DFT results

ZrHf3S8 in R-3m | HSE06 hybrid DFT | optical dielectric constant 6.76 | optical refractive index 2.60 | linear birefringence 0.755 | reflectance in the transparent region below the gap 0.198 | electronic polarizability volume 43.4 Å³ per formula unit